SrLu2Se4 in Fd-3m | PBEsol (remark: without LO-TO splitting) | top optical phonon: 197 cm⁻¹
AgGa₃Sc₂ in Pmm2, no. 25, at 8 GPa | PBEsol (remark: without LO-TO splitting) | top optical phonon: 281 cm⁻¹
thallium bismuth diselenide in R3m, no. 160 | LDA (remark: without LO-TO splitting) | top optical phonon: 152 cm⁻¹
zirconium digermanide in Fddd, no. 70 | PBEsol (remark: without LO-TO splitting) | top optical phonon: 265 cm⁻¹
Ta3Li2 in I4/mmm, on the lattice of Ta3Cu2 | PET-OMat-S (machine-learned potential) (remark: without LO-TO splitting) | top optical phonon: 464 cm⁻¹
Hf3SnSe8 in P2 | MACE-MPA-0 (machine-learned potential) (remark: without LO-TO splitting) | top optical phonon: 195 cm⁻¹
Au₂Br₂Cl₂Hg in C2, no. 5, at the lattice parameters of Ag₂HgCl₂Br₂ | PET-OMAD-S+D3(BJ) (machine-learned potential) (remark: without LO-TO splitting) | top optical phonon: 315 cm⁻¹
Au5Ag in Cmmm, -0.5% uniaxial strain along [010] | PBEsol (remark: without LO-TO splitting) | top optical phonon: 158 cm⁻¹